PBE0 predicts that a nearest-neighbor Ge_Zr–Ga_Zr pair in monoclinic zirconium dioxide (P2₁/c) (remark: the host may rearrange around Ga_Zr–Ge_Zr(+1)) has a trap level E_t − E_v (+/0) of 1.08 eV.
HSE gives Li_Cd in cadmium zinc sulfide CdZnS₂ (P4̄m2) (remark: further charges may be stable) a trap level E_t − E_v (+/-) of 0.33 eV and a trap depth E_c − E_t (+/-) of 2.21 eV.
r²SCAN predicts that Si on Hf's site next to Zr on Hf's site in HfO2 (Pca21) has a trap level E_t − E_v (+/0) of 0.29 eV, a trap level E_t − E_v (0/-) of 4.10 eV and a trap level E_t − E_v (-/2-) of 4.35 eV.
HSE predicts that V_H in C₆H₂PO₂F₅ (P2₁) (site 2a at 0.47 0.0 0.89) has a trap level E_t − E_v (+/0) of 1.77 eV, a trap depth E_c − E_t (+/0) of 3.27 eV, a trap level E_t − E_v (0/-) of 2.70 eV and a trap depth E_c − E_t (0/-) of 2.34 eV.